r2SCAN+rVV10 gives copper (110) surface, bare before adsorption, with 2.8 × 10¹⁴ Br atoms/cm² adsorbed (0.72 nm² surface cell) (remark: from a provisional projection) an ICOHP_avg,before of retained Cu–Cu back bonds for surface Cu that ends up bonded to 1 added Br of -0.93 eV and a ⟨ICOHP⟩ of intact Cu–Cu backbonds, after modification, surface Cu with 1 added Br of -0.85 eV.